DFT results

r2SCAN run on monoclinic Pd₅AuAl₆ (P2/m) finished: shortest nearest-neighbor distance = 2.607 angstrom
r²SCAN+SOC run on LaRh2P2 (P4/nmm), (100) surface, 10.4 Å film finished: calculated energy gap = 0.00 eV
r²SCAN+D3(BJ) run on orthorhombic ordered HfS₀.₅Se₁.₅ (Pmn2₁), two-dimensional structure, 2-layer stack finished: cleaving energy = 0.33 J/m^2
r2SCAN run on Al4Zr2C5 (C2/m), Hg substituting for Al (site 1 of 2), 1 in 12 finished: DOS near EF (about ±0.4 eV) = 0.205 states/eV per atom
SevenNet-0 (machine-learned potential) run on tetragonal Zr₄RhGe (I422) (remark: without LO-TO splitting) finished: maximum zone-center phonon frequency (no LO-TO splitting) = 234 cm-1
HISS run on tetragonal TiCrAl₆ (P4/mmm), neutral Al monovacancy (V_Al) (next to 8 Al and 4 Ti), simulation box of 32 atoms finished: DOS near EF (about ±0.4 eV) = 0.270 states/eV per atom, degree of spin polarisation around EF = -37.71 %, net spin magnetization integrated over the cell = 14.51 μB, largest on-site spin moment = 3.492 μB
HSE06 run on delafossite PdCoO₂ (R-3m), Mn on the Co site (Mn_Co), on 1 of 7 sublattice sites finished: DOS near EF (about ±0.4 eV) = 0.167 states/eV per atom, degree of spin polarisation around EF = 43.46 %, net spin magnetization integrated over the cell = 4.038 μB, largest on-site spin moment = 3.031 μB
r2SCAN run on monoclinic Ba₂LaNbO₆ (C2/m), Sr on the Ba site (Sr_Ba), on 1 of 6 sublattice sites finished: lattice parameter a = 10.47 angstrom, unit-cell parameter b = 6.081 angstrom, unit cell dimension c = 6.138 angstrom, mean dopant–neighbour distance over the 5 closest atoms = 2.604 angstrom, change in cell volume per atom = -1.030 %
PBEsol run on triclinic SrHfV₂O₈ (P-1), neutral O monovacancy (v_O) (site 2 of 3), simulation box of 36 atoms (remark: doubtful: two programs disagree under PBEsol) finished: net spin magnetization integrated over the cell = 2 μB, largest on-site spin moment = 1.120 μB
r2SCAN run on Ba2CuO3 (Immm), N substituting for O (next to 2 Cu), 1 in 15 finished: DOS near EF (about ±0.4 eV) = 0.147 states/eV per atom
PBEsol run on tetragonal SrScSb (P4/nmm), neutral Sc-on-Sb antisite defect (Sc_Sb), simulation box of 24 atoms finished: DOS near EF (about ±0.4 eV) = 1.233 states/eV per atom
r2SCAN run on tetragonal Ti₂IrSi₂ (P4/mbm) finished: lattice parameter a = 6.103 angstrom, unit cell dimension c = 3.914 angstrom, calculated density = 7.841 g/cm3, avg. NN distance rNN = 2.461 angstrom, shortest nearest-neighbor distance = 2.363 angstrom
r2SCAN run on tetragonal Ti₃Ru (P4/mmm) finished: lattice parameter a = 3.061 angstrom, unit cell dimension c = 6.732 angstrom
HSE06 run on monoclinic Ga₃P₂As (C2/m), (0 0 1) slab, slab thickness = 10.0 Å finished: calculated energy gap = 0.00 eV
optPBE-vdW run on trigonal Y₃NiGa₃Sn₂ (P31m), neutral Y-on-Ga antisite defect (Y_Ga), 27-atom supercell, referenced to the pure elements (remark: doubtful: it includes the strain energy of another functional's geometry) finished: defect formation energy = 0.57 eV
HSE06 run on trigonal Sr₂CN₂F₂ (P-3m1), (11-20) slab, slab thickness = 4.0 Å finished: calculated minimum direct band gap = 4.064 eV